Compound	Space group	Case	Functional	Remark	Result
Re2S3Se	P3m1	-	PBE+D3(BJ)	-	formation energy -0.31 eV/atom
K3TaNb2O9	P4/mmm	-	GGA-PBE	doubtful: it includes the strain energy of another functional's geometry	formation energy -2.63 eV/atom
Sn3GeO8	P2	-1% uniaxial strain along [010]	GGA-PBEsol	-	distance from oxygen to the furthest atom in its first coordination sphere 2.153 angstrom; ⟨ε⊥⟩ 0.318 %
BaAu2	P6/mmm	-	TPSS	doubtful	electronic density of states near the Fermi level (within about 0.2 eV) 0.288 states/eV per atom; average Fermi velocity 7.348 10⁵ m/s
Hf5V4Fe11	I4/m	-	GGA-PBE	-	magnetization M 0.38 Bohr magnetons per atom
AuGaNI	R3m	-	rev-vdW-DF2	-	formation energy 0.13 eV/atom
SrAl2HfO6	Imm2	at 3 GPa	HSE06@PBE	-	calculated VBM–CBM gap 5.93 eV
InPb2BiO6	Fm-3m	-	LAK	-	calculated Eg (direct) 0.296 eV
ZrPtS4	P2/m	-3% biaxial strain in the (100) plane	PBE+D3(BJ)	doubtful	electron band mass 0.65 mₑ
AlB2N3	Fmm2	-	r²SCAN	-	reciprocal of the direction-averaged inverse hole effective mass 1.108 mₑ
RuNi3Si8	P4/mmm	-	MACE-MPA-0 (machine-learned potential)	-	C44 58.77 GPa; ν_VRH 0.387; aggregate compressional wave velocity VP 6.653 km s⁻¹; shear sound speed (polycrystalline) 2.853 km s⁻¹; θD from the mean sound velocity 399.5 K
Ba3Cr2O7	Cmce	-	r²SCAN	-	calculated E_CBM − E_VBM over the mesh k-points only (may exceed the true Eg, taken as 0 if below 0.1 eV) 0.49 eV